DFT results

With vdW-DF-cx, we obtain for CS2 in P42/mnm (remark: doubtful) an electron effective mass of 1.61 mₑ.
Calculations on H₅NCl₂ in Imm2 (shear strain of +5.4% between the [010] and [001] directions) with HLE17 yield an electron effective mass of 0.55 mₑ.
Calculations on BeZnSe2 in Cm (-0.8% uniaxial strain along [010]) with r2SCAN yield an electron effective mass of 0.19 mₑ.
Calculations on Mg₅HgSTe₅ in Pmm2 (in the Cd₅HgSTe₅ lattice) with HSE06 yield an electron effective mass of 0.18 mₑ.
With r2SCAN, we obtain for YScIn2N4 in R3m (+2% biaxial strain in the (0001) plane) an electron effective mass of 0.24 mₑ.
With r2SCAN+rVV10, we obtain for GaS in R-3m (+1% biaxial strain in the (10-10) plane) (remark: doubtful) an electron effective mass of 0.54 mₑ.
Measurements on CdS (P63mc) find an electron mass of 0.2 m_e (at Γ). With GLLB-SC, we obtain for cadmium sulphide in R-3m an electron effective mass of 0.18 mₑ.
As measured, CuAlS2 (I-42d) has an electron mass of 0.12 m_e (single crystal, exciton reflectivity analysis). Calculations on copper aluminum sulfide in P4₂/m with HLE17 (remark: doubtful: the result may have an error that comes from the set-up or the analysis) yield an electron effective mass of 1.22 mₑ.
Calculations on cesium hydrogen sulfide in P2₁/m (in the CsHSe lattice) with PBEsol yield an electron effective mass of 0.38 mₑ.
With HISS+SOC, we obtain for CH₃F in P2₁/c an electron effective mass of 1.02 mₑ.
Calculations on Hf₃ZrO₈ in P-4m2 (-3% (001) biaxial strain, out-of-plane dimension fixed) with r2SCAN yield an electron effective mass of 1.15 mₑ.
With rev-vdW-DF2, we obtain for Zr₃S₂Se₄ in P3m1 (remark: doubtful: the gap is so narrow that the bands may be inverted) an electron effective mass of 0.47 mₑ.
Calculations on Ga₆P₄SbAs in C222 with PBEsol yield an electron effective mass of 0.09 mₑ.
With PBEsol, we obtain for Ga₂Se₂Te in I4₁md an electron effective mass of 0.35 mₑ.
With r2SCAN+D3(BJ), we obtain for MgSc2S4 in R-3m (+3.6% shear strain between [11-20] and [1-100]) an electron effective mass of 1.47 mₑ.
With PBEsol, we obtain for indium(III) sulfide in Cc (uniaxial ε_[010] = -4.5%, ε⊥ = 0) an electron effective mass of 0.18 mₑ.
Calculations on NbNO₅ in P4/nmm with rSCAN yield an electron effective mass of 0.82 mₑ.
Calculations on C6H8Br2N2Ni in P2/c with r2SCAN+rVV10 yield an electron effective mass of 2.03 mₑ.
With PBEsol, we obtain for Hf₂CN₄ in P-3m1 (+3% (0001) biaxial strain, out-of-plane dimension fixed) an electron effective mass of 0.99 mₑ.
Calculations on Ba₄Ti₃O₁₀ in I4/mmm (in the Ba₄Ge₃O₁₀ lattice) with PBEsol yield an electron effective mass of 0.61 mₑ.
With PBEsol, we obtain for FePSe in P21/c (remark: doubtful: the gap is so narrow that the bands may be inverted) an electron effective mass of 1.95 mₑ.
Calculations on Ca₂MnSbO₆ in C2/m (shear strain of +2.4% between the [001] and [010] directions) with r2SCAN (remark: not the ground state) yield an electron effective mass of 1.22 mₑ.
With PBEsol, we obtain for Ti₃Pt₃Ge₂Si in Imm2 (ε_biax = -0.8% in the (001) plane) (remark: doubtful) an electron effective mass of 0.50 mₑ.
Calculations on In₂Ga₃N₅ in R3m with BLYP yield an electron effective mass of 0.07 mₑ.